Computed values

In-substituted wurtzite Al₀.₆₇Sc₀.₃₃N (16.7% cation-site substitution), σ = 0, Al₂₄Sc₁₆In₈N₄₈ SQS (one configuration), homogeneous P reversal, wurtzite → h-BN-like → inverted wurtzite by r2SCAN+rVV10 => mean distance moved by the anions relative to the cations 1.109 Å, path-averaged effective charge of an anion -3.02 e
quartz (silicon dioxide) (#154), pair made of a phosphorus-on-silicon substitution and an oxygen vacancy (PSi–VO), net spin moment: 0 μB for charge +1, 1 μB for charge 0, metastable defect configuration for charge 0 by HISS (remark: this method missed its lab check) => (1+/0) CTL above the VBM 6.41 eV, (1+/0) CTL below the CBM 2.56 eV
amorphous Al₂O₃ with 7.2 OH/nm², reaction [C2H5O]* + Mo(PhEt)2 → [C2H5O]Mo(PhEt)* + PhEt (Mo(PhEt)2 = bis(ethylbenzene)molybdenum) at a full inhibitor layer of ethanol (bound by EtOH + OH* → C2H5O* + H2O; 5.4 per nm²), 1.11 nm² surface unit cell by optB88-vdW//r2SCAN+rVV10 (remark: not checked against measurements; an unconfirmed saddle; crowded by its periodic images; one patch of a glass that a learned potential made; the slab has a lower form) => activation barrier from the adsorbed state 2.75 eV
EtCpH adsorbed on Si-terminated IrSi(011) (axes b < a < c), EtCpH: 1-ethylcyclopentadiene by detailed balance with unit sticking on optB88-vdW//rev-vdW-DF2 (remark: the same calculation in rev-vdW-DF2 missed its lab check on binding energies) => log10 k_des (s⁻¹) at 200 °C -0.1, log10 k_des (s⁻¹) at 300 °C 3.3, log10 k_des (s⁻¹) at 400 °C 5.6
the gas-phase ion-pair formation e⁻ + MoO2MeCl → MoO2Me⁺ + Cl⁻ + e⁻ by r2SCAN-D4//ωB97X-D3(BJ) (remark: not checked against measurements) => Eth (thermochemical, 0 K) 9.58 eV
amorphous Ga-Zn oxide (Ga:Zn = 1:1), H atom (neighbours Zn at 1.56 Å (which has 3 O); nearest O at 2.53 and 2.73 Å) at an O vacancy holding two H (charge 0; as two H on metals; the missing O was bonded to 2 Ga and 2 Zn; nearest metals Ga at 1.9 Å, Zn at 2.3 Å, Zn at 2.7 Å, Zn at 3.0 Å and Ga at 3.0 Å) by LAK on r2SCAN geometries (remark: such values missed their lab check, which had only other elements; a learned potential made the glass) => quadrupolar coupling C_Q(²H) 0.072 MHz, EFG asymmetry parameter η 0.04
tetragonal ZrCd (#129), structure optimized with r2SCAN by PBEsol => ⟨vF⟩ 5.41 ×10⁵ m/s
SiH₂CH₃* dissociation into SiHCH₃* and H* on the Si-terminated C49-TiSi₂(021) surface (a < c < b) by r2SCAN+rVV10//rev-vdW-DF2 (remark: not checked against measurements) => ΔEr (each adsorbed species calculated separately) -0.20 eV
4H-carborundum (#186), magnesium-on-silicon substitution (MgSi), minimum-energy configuration at every charge state by DD-r2SCAN (remark: not checked against measurements) => lowest principal elastic dipole moment at charge 0 (positive sign: defect expands the lattice) 9.0 eV, P2 (q = 0), elastic dipole tensor eigenvalue with P1 ≤ P2 ≤ P3 (positive for expansion) 9.0 eV, highest principal component of the elastic dipole tensor, P_max (charge state 0, positive for expansion of the host) 14.9 eV
ScAl (Pm-3m), interstitial F, most stable site, F next to 2 Al and 4 Sc, F taken from HF with release of H2 by r2SCAN+rVV10 on rescaled r2SCAN geometries (remark: not checked against measurements) => heat of solution without zero-point correction -0.40 eV, ZPE-corrected solution energy (ZPE from r2SCAN) -0.48 eV
zinc-blende GeSi (F-43m), La on Ge's site, ordered model, charge -1, La relaxed off the site, like an interstitial beside a vacancy, no free-carrier scattering, 1e20 defects/cm³ by HSE06 (partly with r2SCAN force constants) + T-matrix and Boltzmann transport (remark: the same calculation in r2SCAN missed its lab check on dopants that give free carriers; from a small supercell, whose images affect the defect strongly; the real, disordered material conducts heat much less well; rough, as an atom is too loosely held to be harmonic) => mean phonon-defect scattering rate τ⁻¹ at a frequency of 0.5 THz 0.22 ns⁻¹, mean phonon-defect scattering rate τ⁻¹ at a frequency of 1 THz 150 ns⁻¹, mean phonon-defect scattering rate τ⁻¹ at a frequency of 1.5 THz 180 ns⁻¹, mean phonon-defect scattering rate τ⁻¹ at a frequency of 2 THz 170 ns⁻¹, mean phonon-defect scattering rate τ⁻¹ at a frequency of 3 THz 160 ns⁻¹, mean phonon-defect scattering rate τ⁻¹ at a frequency of 4 THz 140 ns⁻¹
non-crystalline In–Ga–Zn oxide with [In]:[Ga]:[Zn] = 4:2:3, O atom (bonded to 2 In and 1 Ga; 2.74 Å from the defect) at an O vacancy holding one H (charge -1; as H on metal; the missing O was bonded to 1 In, 1 Ga and 2 Zn; nearest metals In at 1.4 Å, In at 2.1 Å, In at 2.1 Å, Zn at 3.0 Å and Ga at 3.4 Å) by r²SCAN (remark: such values missed their lab check; a learned potential made the glass; metals trap two of the electrons, and in HSE06 such forms are almost never as stable as charge +1) => ¹⁷O quadrupole coupling C_Q (eQV_zz/h) 4.86 MHz, EFG asymmetry parameter η 0.52
low-density amorphous InGaZnO₄ (5.53 g/cm³), O atom (bonded to 1 In, 1 Ga and 1 Zn; 3.06 Å from the defect) at an O vacancy (charge +2; the missing O was bonded to 2 In and 1 Zn; nearest metals Zn at 2.8 Å, In at 2.9 Å, Zn at 3.2 Å, In at 3.3 Å and Ga at 3.6 Å) by r²SCAN (remark: such values missed their lab check; a learned potential made the glass) => ¹⁷O quadrupole coupling C_Q (eQV_zz/h) 5.12 MHz, EFG asymmetry parameter η 0.33
Ca/Ti co-substituted wurtzite GaN with cation-site fractions of 4.17% Ca and 4.17% Ti, fully relaxed, single Ga₄₄Ca₂Ti₂N₄₈ SQS by r2SCAN+rVV10 (remark: not checked against measurements) => longitudinal wave velocity along the c axis at constant electric displacement 7.86 km/s
monoclinic hafnium zirconate (HfZrO₄) (#7), pair made of a titanium-on-hafnium substitution and the hydrogen interstitial (Ti_Hf–Hᵢ), chemically ordered alloy, most stable configuration at every charge state by HSE06 (remark: not checked against measurements) => ΔEf (q = +1, EF = E_VBM) at a hydrostatic volume change ΔV/V0 = -1.5% -76 meV, ΔEf (q = +1, EF = E_VBM) at a hydrostatic volume change ΔV/V0 = +1.5% 50 meV, formation energy at -2% (001) biaxial strain relative to the unstrained crystal, charge state +1, Fermi level at the valence band maximum -173 meV, formation energy at +2% (001) biaxial strain relative to the unstrained crystal, charge state +1, Fermi level at the valence band maximum 15 meV, ΔEf (q = +1, EF = E_VBM) at -1% strain under uniaxial stress along [100] 3 meV, ΔEf (q = +1, EF = E_VBM) at +1% strain under uniaxial stress along [100] -15 meV
pristine Ru(0001), reaction Hf(NEtMe)4 → C12H31HfN4* + H* (by C-H scission; Hf(NEtMe)4 = tetrakis(ethylmethylamido)hafnium) at a full inhibitor layer of aniline (bound by aniline → C6H6N* + ½ H2; 1.9 per nm²), 1.57 nm² supercell, gas pressure 10 Pa by transition-state theory on rev-vdW-DF2//r2SCAN+rVV10 (remark: not checked against measurements; assumes that the H is carried off; with estimated vibrations) => log10 of the site-normalized net reaction rate in s⁻¹ at 150 °C, with competing channels neglected -4.0, log10 of the site-normalized net reaction rate in s⁻¹ at 250 °C, with competing channels neglected -4.6, log10 of the site-normalized net reaction rate in s⁻¹ at 350 °C, with competing channels neglected -4.9